bare ruthenium(0001), (dimethylamino)trimethylsilane adsorbed, supercell area of 1.01 nm²
functional: transition-state theory on r²SCAN+rVV10
Arrhenius Ea for molecular desorption at 250 °C: 1.42 eV
log10 of the frequency factor for molecular desorption in s⁻¹ at 250 °C: 18.7
log10 of the molecular desorption rate constant in s⁻¹ at 150 °C: 1.7
log10 of the molecular desorption rate constant in s⁻¹ at 250 °C: 5.0
log10 of the molecular desorption rate constant in s⁻¹ at 350 °C: 7.2
log10 of the molecular desorption rate constant in s⁻¹ at 450 °C: 8.7